Computed values

triclinic NbS3, Ti(Nb) center (site 2 of 2), 1 out of 8 by rVV10 => DOS within ~0.4 eV of EF 0.263 states/eV per atom
Be2Hf (No. 191) by GAM => DOS within ~0.4 eV of EF 0.534 states/eV per atom
CoCrFeO4 (Imma), neutral Cr vacancy, 28-atom cell by DFT-PBEsol (remark: not the ground state) => DOS within ~0.4 eV of EF 0.615 states/eV per atom, electron spin polarization in an energy window around EF -17.94 %, total spin moment per cell 26.06 μ_B, maximum spin magnetic moment on a single atom 3.321 μ_B
S7SeSn2Ta2 (No. 156), neutral S(Sn) center (site 2 of 2), 48-atom host supercell by r2SCAN+D3(BJ) => DOS within ~0.4 eV of EF 0.296 states/eV per atom
AgCu2Sc4Zn (No. 166) by DFT (r2SCAN) => DOS within ~0.4 eV of EF 0.755 states/eV per atom
LaYAuZn (F-43m), Ag substituting for Au, 1 in 8 by DFT-PBEsol => DOS within ~0.4 eV of EF 0.956 states/eV per atom
As4Ca2NiPd3 (No. 115) by HSEsol => DOS within ~0.4 eV of EF 0.384 states/eV per atom
FNiO2 (No. 20), neutral Vac(F) center, 32-atom host supercell by hybrid DFT (HSE06) => DOS within ~0.4 eV of EF 0.082 states/eV per atom, electron spin polarization in an energy window around EF 99.99 %, total spin moment per cell 9 μ_B, maximum spin magnetic moment on a single atom 1.609 μ_B
PtScZn (No. 157) by rMS-RPBEl => DOS within ~0.4 eV of EF 0.645 states/eV per atom
Co4Fe4PdPt3Ni4 (C2/m) by BEEF-vdW => DOS within ~0.4 eV of EF 0.911 states/eV per atom, electron spin polarization in an energy window around EF -62.57 %, maximum spin magnetic moment on a single atom 2.798 μ_B
Ir3Ni4 (No. 139), Rh(Ir) center (next to 8 Ir and 4 Ni), 1 out of 15 by r2SCAN+rVV10 => DOS within ~0.4 eV of EF 1.413 states/eV per atom
hcp Ni, Ir(Ni) center, 4.17% Ir substitution by DFT (r2SCAN) => DOS within ~0.4 eV of EF 1.375 states/eV per atom, electron spin polarization in an energy window around EF -75.35 %, total spin moment per cell 17.67 μ_B, maximum spin magnetic moment on a single atom 0.808 μ_B